DFT results

| Formula | Space group | Theory | Shortest distance from In to its first shell of neighbours [Å] | Longest distance from In to its first shell of neighbours [Å] |
|---|---|---|---|---|
| monoclinic InIrSr2O6 | C2/m | DFT (r2SCAN) | 2.139 | 2.140 |